PBEsol run on TaSi2C3 (I-4m2), (100) surface, 4.8 Å film finished: work function = 4.57 eV
HSE06 run on TiVO4 (Imm2), (010) face, slab thickness = 5.6 Å finished: largest spin moment on one atom = 0.847 μB
optPBE-vdW run on NbWCo10Pt2Al2 (Imm2) finished: calculated band gap = 0.00 eV
r2SCAN run on Hf2TiC2 (C2/m), (001) face, slab thickness = 11.7 Å finished: mean distance to the nearest neighbour = 2.114 Å, distance between the film's outermost nuclei = 10.40 Å, shortest distance between two atoms = 1.931 Å
SOGGA run on Cu8In3Sn (P3m1), In_Cu^0 defect (site 1 of 4), 36-atom supercell, elemental reference states (remark: doubtful: it includes the strain energy of another functional's geometry) finished: defect formation energy = 0.64 eV
r2SCAN run on Al6P2As3Sb (Pm) finished: lattice constant a = 5.683 Å, lattice constant b = 4.023 Å, lattice constant c = 12.09 Å
PBEsol run on Ba2SrAg (R3m), neutral H interstitial, 28-atom cell finished: density of states within about 0.4 eV of the Fermi level = 1.158 states/eV per atom
r2SCAN run on YTi2Rh2 (I4/mmm), neutral Ti-on-Rh antisite, 25-atom cell finished: mean outward shift of the defect site's first shell of neighbours = 0.009 Å, largest shift of a host atom = 0.168 Å
PBEsol run on MoPd3 (R-3m) finished: volume = 14.7 Å³ per atom
MACE-MPA-0+D3(BJ) (machine-learned potential) run on Hf5Zr3N8O4 (Imm2) finished: volume = 17.5 Å³ per atom
PET-OMAD-S+D3(BJ) (machine-learned potential) run on Mo3S2Se3Te (Cm) finished: energy of formation = -0.75 eV per atom
PBEsol run on Sr2Zn2GeSn (P-6m2) finished: volume = 25.6 Å³ per atom
r2SCAN run on palladium silicide (P31m), W_Pd defect (4-fold site), on 1 of 18 sublattice sites finished: density of states within about 0.4 eV of the Fermi level = 0.330 states/eV per atom
r2SCAN run on Sc3SiTe2 (C2/m), Se_Te defect (site 2 of 3), on 1 of 12 sublattice sites finished: density of states within about 0.4 eV of the Fermi level = 0.402 states/eV per atom
HSE06 run on barium magnesium tantalate (P-3m1), Mo_Ta defect, on 1 of 6 sublattice sites finished: calculated widest gap near the Fermi level = 2.110 eV, calculated gap between filled and empty levels = 1.782 eV, net spin moment of the cell = 1 μB
MACE-MPA-0 (machine-learned potential) run on BaCa2Br6 (P-31m), neutral Ba-on-Ca antisite, 27-atom cell, from the pure elements finished: defect formation energy = -0.08 eV
PBEsol run on HgIn2PbI4 (C2/m) finished: volume = 36.0 Å³ per atom
PBEsol run on hafnium indium carbide (R3m), (11-20) face, slab thickness = 9.8 Å finished: surface energy = 2.38 J/m²
HSEsol run on Au5Ag6Ga, film with its surfaces parallel to the (001) planes, thickness ≈ 12 Å, indexed as {110} in the underlying tetragonal cell, In substituted for the outermost Ag (remark: doubtful) finished: density of states within about 0.2 eV of the Fermi level = 0.312 states/eV per atom
r2SCAN run on Sc4As3Te (P6_3/mmc), P_As defect (site 1 of 2), on 1 of 18 sublattice sites finished: substitution energy = -0.18 eV
PBEsol run on TiVCoAl (F-43m), (110) face, slab thickness = 4.2 Å finished: surface energy = 2.25 J/m²
PBEsol run on V6MnCo (P4/mmm), Ga_Co defect, on 1 of 4 sublattice sites finished: density of states within about 0.4 eV of the Fermi level = 0.971 states/eV per atom
optB88-vdW run on RhZnSb (F-43m), V_Rh^0 defect, supercell size: 24 atoms finished: density of states within about 0.4 eV of the Fermi level = 0.555 states/eV per atom
r2SCAN run on PdHgRh2O6 (Cmmm), F substituting for O (2-fold site), 1 in 18 finished: density of states within about 0.4 eV of the Fermi level = 0.583 states/eV per atom